Simulation summary

With r2SCAN meta-GGA, we obtain for Ba4Mn2TiSbO11 (space group I41md) a formation energy per atom of -2.7 eV per atom. With r2SCAN meta-GGA, we obtain for Co3SnSi (space group P4/nmm) a formation energy per atom of -0.1 eV per atom.